Simulation summary

r²SCAN run on CuCdLa₂Si₂ (P6̄m2) finished: V/N = 23.4 A^3/atom
HISS run on NbW2Mo2C5 (P3m1) finished: density of electronic states g(E) within roughly 0.2 eV on either side of the Fermi level = 0.212 states/eV per atom
r2SCAN0+SOC run on SnPb₄Te₅ (Immm) finished: calculated band-gap energy = 0.60 eV [measured: Pb0.8Sn0.2Te (alloy, Fm-3m): band gap 0.21 eV (300 K, p-type, near-surface region, from extrapolation of capacitance curve, electrolyte capacitance-voltage)]
DFT-LDA run on Cu₃Ge (Pm3̄m) finished: elastic tensor component C44 = 62.20 GPa, Voigt-Reuss-Hill Poisson ratio ν_VRH = 0.355, longitudinal sound speed in the polycrystalline material = 5.034 km/s, polycrystalline transverse sound velocity = 2.389 km/s, Debye temperature from elastic constants = 350.2 K